NbSrO2S [P4/mmm, #123] | LAK | formation energy from the elements -2.5 eV/atom
Ga-Sn compound GaSn2 [Fm-3m, #225] | LDA (remark: doubtful) | D(E) averaged from about 0.2 eV below to about 0.2 eV above EF 0.633 states/eV per atom | average vF 9.759 10⁵ m/s
ordered Sn0.5Ge0.5Se0.5Te0.5 [R3m, #160], +3% uniaxial strain along [0001], other dimensions held | PBE | strain-induced change in total energy 2.514 meV/atom | axial stress under uniaxial loading (tensile positive) 0.911 GPa
orthorhombic germanium monoselenide, -0.8% biaxial strain in the (100) plane | GW (G₀W₀@PBE) | calculated energy gap 0.7 eV [expt.: unstrained GeSe (orthorhombic distorted rocksalt, Pnma): band gap 1.1 eV]
MgZnO2 [Cm], +1% biaxial strain in the (010) plane, other dimensions held | PBEsol | electron effective mass m* 0.25 m0
HfTi4N5 [I4/m] | r2SCAN | formation energy from the elements -2.0 eV/atom
Na [Im-3m] | rVV10 | D(E) averaged from about 0.2 eV below to about 0.2 eV above EF 0.453 states/eV per atom | average vF 10.68 10⁵ m/s
Ga2NbSbO8 [Cm] | r2SCAN+D3(BJ) (remark: doubtful) | harmonic average of the effective mass of holes over crystal directions 6.732 m0
MoTe2, sheet | PBE | EA 3.8 eV
mercury titanium manganese oxide (Hg2TiMnO6) [P4/mmm, #123] | SevenNet-l3i5 (machine-learned potential) (remark: without LO-TO splitting) | highest optical phonon frequency at Γ 634 1/cm
Fe-Pt-Pd-Ni compound Fe3Pt3Pd2Ni4 [Pmm2, #25], +3.38% shear strain between [010] and [100] | PBE | total magnetic moment per atom 1.1 μB/atom
HgNO3 [R3m] | revTPSS (remark: doubtful: it includes the strain energy of another functional's geometry) | formation energy from the elements -0.1 eV/atom